First-principles data

Task: estimate the r2SCAN+rVV10 result for Sr7CuBi2 [Cmc21].
Answer: modulus of rigidity 12 GPa and elastic modulus (E) 30 GPa

Task: estimate the r²SCAN result for cubic CaSr3O4 [Pm-3m, cubic].
Answer: modulus of rigidity 64 GPa and elastic modulus (E) 157 GPa

Task: estimate the r2SCAN+rVV10 result for orthorhombic In3Cd2Cu2LiSe8 [Pmm2, orthorhombic].
Answer: modulus of rigidity 18 GPa and elastic modulus (E) 48 GPa

Q: What does r²SCAN give for Sc8Ag4Ga3Sn [P4/mmm]?
A: The modulus of rigidity is 36 GPa and the elastic modulus (E) is 95 GPa.

Task: estimate the r2SCAN+rVV10 result for triclinic Ag8In7CmTe12Se4 [P1, triclinic].
Answer: modulus of rigidity 10 GPa and elastic modulus (E) 29 GPa

Q: What does r²SCAN give for hexagonal SnTa36Si17C18 [P-6m2, hexagonal]?
A: The modulus of rigidity is 117 GPa and the elastic modulus (E) is 301 GPa.

Task: estimate the r²SCAN result for trigonal AlAuPtHf2N [P3m1, trigonal].
Answer: modulus of rigidity 56 GPa and elastic modulus (E) 150 GPa

Q: What does r²SCAN give for Ta6V8Ge3C10As3 [Pm]?
A: The modulus of rigidity is 118 GPa and the elastic modulus (E) is 301 GPa.